We ran RPBE on diffusion of phosphorus atoms along the Σ9 coincidence-site-lattice symmetric tilt boundary (221)[1-10] in fcc rhodium (remark: the same calculation in r2SCAN missed its lab check) and found that its activation energy including any defect formation (along [1-10]) is 0.69 eV and its activation energy including any defect formation (along [11-4]) is 2.71 eV.